At the rev-vdW-DF2 level, monoclinic MoPtSe2Te2 (space group Cm) shows an E_f of -0.25 eV/atom. At the PET-OMat-S+D3(BJ) (machine-learned potential) level, triclinic C4H8N10O8 (space group P-1) (at 1 GPa) shows a lowest q = 0 optical phonon frequency ν_opt (minus sign if imaginary) of 73.10 1/cm.